Calculated properties

r2SCAN+rVV10 gives Cu2ZnSnTe2Se2 (C2) (remark: without LO-TO splitting) a highest phonon wavenumber at q = 0 (without LO–TO splitting) of 217 cm-1.
r²SCAN gives Sr2As6O11 (P1) a maximum longitudinal piezoelectric stress coefficient of 0.42 C/m2, a maximum longitudinal piezoelectric coefficient d_33* of 11.7 pC/N, a largest shear piezoelectric strain coefficient of 18.7 pC/N, a piezoelectric voltage constant g_33 maximized over crystal orientation of 114 mV m/N and a largest effective e_31 of a substrate-clamped film of 0.66 C/m2.